Hg6S3Se2Te [P-4m2] by PBEsol => formation energy -0.18 eV per atom
LaTeF [P-6m2, hexagonal] by r²SCAN+D3(BJ) => formation energy -3.09 eV per atom
HfZr2NbN4 [Pmmm] by GAM => formation energy -0.86 eV per atom
HfWVN3 [Imm2, orthorhombic] by LDA (remark: doubtful: it includes the strain energy of another functional's geometry) => formation energy -1.24 eV per atom
Ag2SrSnCl6 [R3, rhombohedral] by HSE06 => formation energy -1.33 eV per atom
Pb2Si3 [C2/m, monoclinic] by optPBE-vdW (remark: doubtful: it includes the strain energy of another functional's geometry) => formation energy 0.36 eV per atom
Na2IrNi [R3m, rhombohedral] by r²SCAN+D3(BJ) => formation energy 0.36 eV per atom
Ge5C3 [I-42m] by r2SCAN => formation energy 0.49 eV per atom
MoSi5Sn6 [P3m1, trigonal] by r²SCAN+D3(BJ) => formation energy 0.40 eV per atom
BaSrBi2O2S3 [Cm] by LAK (remark: doubtful: it includes the strain energy of another functional's geometry) => formation energy -1.74 eV per atom
Sc3Ti2GaCo6 [Immm] by PBEsol => formation energy -0.40 eV per atom
Ti3V3C2N4 [P3m1, trigonal] by HSE06 => formation energy -1.24 eV per atom
Sr2ScNbO6 [C2/m, monoclinic] by r²SCAN+D3(BJ) (remark: doubtful: it includes the strain energy of another functional's geometry) => formation energy -3.47 eV per atom
Mg4AuCu [I422, tetragonal] by HSE06 (remark: doubtful: it includes the strain energy of another functional's geometry) => formation energy -0.29 eV per atom
Ca2HfZrGe2O10 [P-1, triclinic] by LDA (remark: doubtful: it includes the strain energy of another functional's geometry) => formation energy -3.07 eV per atom
Ta5Cu [Cmmm, orthorhombic] by optB88-vdW => formation energy 0.12 eV per atom